Q: What does LDA give for TiSi2O6 in C222?
A: The unit-cell edge length a is 5.124 Å, the lattice parameter b is 9.367 Å, the unit-cell edge length c is 5.798 Å, the mass density is 2.387 g/cm3, the average nearest-neighbor distance is 1.634 Å and the minimum first-shell coordination distance d_min of O is 1.609 Å.